Rb2Ac3AsS4 (R-3m) by r²SCAN+rVV10 -> volumetric mass density 5.36 g cm⁻³, formation energy with respect to competing phases 8 meV per atom, cohesive energy (E$_{coh}$) 4.95 eV per atom
Y$_4$Ni$_4$Si$_7$ (Cmcm) by r²SCAN -> volumetric mass density 5.27 g cm⁻³, formation energy with respect to competing phases 33 meV per atom, cohesive energy (E$_{coh}$) 5.37 eV per atom, density of states at the Fermi level 0.43 per eV per atom
sulvanite-type Cu$_3$VSe$_4$ by GGA-PBE -> volumetric mass density 5.16 g cm⁻³, formation energy with respect to competing phases -142 meV per atom, cohesive energy (E$_{coh}$) 3.80 eV per atom
stannite Cu2HgSnSe4 (I-42m) by r²SCAN+rVV10 -> volumetric mass density 6.51 g cm⁻³, formation energy with respect to competing phases 6 meV per atom, cohesive energy (E$_{coh}$) 3.23 eV per atom [observed: density = 6.514 g/cm³ (tetragonal, calculated from X-ray lattice parameters)]